HSE06 predicts that P_Se in orthorhombic AgAlSSe (I212121) (1 of 8 replaced) has a computed widest gap near the Fermi level of 1.611 eV, a computed gap between filled and empty levels of 0.829 eV, a net spin moment of the cell of 1 μB and a largest spin moment on one atom of 0.330 μB.
PBEsol predicts that the (100) orthorhombic LuBiO3 surface (Pnma) (9.1 Å thick layer) has an electron affinity of 3.36 eV.